{"formula": "rhombohedral InSr2Li3O4", "sg": "#160", "xc": "HSE06", "theoretical energy gap [eV]": 1.64}
{"formula": "trigonal Sc6SeS5", "sg": "#164", "xc": "r2SCAN", "theoretical energy gap [eV]": 0.00}
{"formula": "monoclinic Nb3Pr3Sr2O14", "sg": "#5", "xc": "HSE06", "remark": "4f levels left out", "theoretical energy gap [eV]": 4.56}
{"formula": "tetragonal Pb4CaTe5", "sg": "#87", "xc": "HSE06", "theoretical energy gap [eV]": 1.59}
{"formula": "tetragonal HgMgSi2As4", "sg": "#82", "xc": "HSE06", "theoretical energy gap [eV]": 1.49}
{"formula": "tetragonal GaAg2BTe4", "sg": "#82", "xc": "HSE06", "theoretical energy gap [eV]": 1.59}
{"formula": "CF4", "sg": "I-43m", "xc": "HSE06", "theoretical energy gap [eV]": 11.48}
{"formula": "monoclinic Sn4BiPTe4", "sg": "#8", "xc": "HSE06", "remark": "without spin-orbit coupling", "theoretical energy gap [eV]": 0.22}